Compound & Symmetry & System & Theory & Remark & Result & measured \\
\hline
ordered Cd₀.₅Zn₀.₅Se₀.₅Te₀.₅ & R3m, #160 & - & r2SCAN & - & ΔHf -0.7 eV/atom & - \\
SrCaH4 & Pmn21 & (100) surface, 9.3 Å film & PBE & - & surface formation energy 0.6 J/m² & - \\
alpha-quartz SiO2 & P3121 & (0001) surface, 9.1 Å film & PBE & - & E_vac − E_VBM 8.3 eV & SiO2 (amorphous): ionisation energy 9.4 eV \\
AlKGeO₄ & P31c, #159 & Si dopant on an Al site (Si_Al), 25% Si doping & PBEsol & - & unit-cell edge length a 5.283 angstrom; unit cell dimension c 8.841 angstrom; mean dopant–neighbour distance over the 4 closest atoms 1.639 angstrom; volume change per atom -0.781 % & - \\
(010) ordered Al₀.₅Ga₀.₅As surface & Cm, #8 & 9.9 Å thick & rSCAN & - & E_vac − E_VBM 5.6 eV & - \\
intermetallic LaCoAl₄ & Pmma, #51 & neutral vacancy on the Al sublattice (V_Al) (next to 2 Co), 24-atom supercell & PBEsol & - & electronic DOS in a window of about ±0.4 eV centered on the Fermi energy 0.397 states/eV per atom & - \\
GeSb₂Te₄ (GST124) & R3m, #160 & nanosheet, 2-layer & rev-vdW-DF2 & doubtful & work function φ 5.3 eV & - \\
Ge₅Si₇ & P3m1, #156 & Ga dopant on a Si site (Ga_Si) (site 6 of 7), 1 of 21 replaced & revPBE & doubtful: it includes the strain energy of another functional's geometry & ΔE_sub 0.3 eV & - \\
(112̄0) ordered AlP₀.₂As₀.₈ surface & R3m, #160 & 4.0 Å thick & PBEsol & - & E_vac − E_VBM 5.7 eV & - \\
Rh (rhodium) & - & (111)-oriented slab, roughly 9 angstroms thick & revPBE & - & electronic DOS in a window of about ±0.2 eV centered on the Fermi energy 1.682 states/eV per atom & - \\
(010) ordered Si₀.₇₅Ge₀.₂₅ surface & Cc, #9 & 10.1 Å slab, dangling bonds saturated with H & PBE & - & E_vac − E_VBM 4.2 eV & - \\
Fe2Co & - & (010) film, about 8 Å thick ({110} on the underlying cubic axes), with Ru for the outermost Fe & PBEsol & - & work function φ 5.1 eV & - \\
Sc2Nb2BC & Cm & P substituting for C (next to 4 Nb and 2 Sc), 1 in 4 & PBEsol & - & electronic DOS in a window of about ±0.4 eV centered on the Fermi energy 0.623 states/eV per atom & - \\
ordered PtGe₀.₅Si₀.₅ & - & (010)-oriented slab, slab thickness of about 12 Å, surface indexed in the ordered cell & optB88-vdW & - & electronic DOS in a window of about ±0.2 eV centered on the Fermi energy 0.456 states/eV per atom & - \\
Pt2Si & P-62m & (10-10) surface, 16.9 Å film & PBEsol & - & work function φ 5.2 eV & Pt2Si (I4/mmm): work function 5.6 eV (approximate mid-value of reported values) \\
VPBr & P6₃mc, #186 & nanosheet, 4-layer & r²SCAN+rVV10 & - & magnetic moment per atom 0.2 μB/atom & - \\